Computed values

Calculations on Mg3Pd4Au [Pmmm] with r2SCAN meta-GGA yield a Fermi-level DOS projected onto Pd 4d orbitals (per eV per Pd atom) of 0.10 and a Fermi-level DOS projected onto Au 5d orbitals (per eV per Au atom) of 0.058.
With r2SCAN meta-GGA, we obtain for FePSe [Pmn21] a nearest-neighbour Fe–P distance of 2.23 angstrom and a nearest-neighbour P–Se distance of 2.36 angstrom.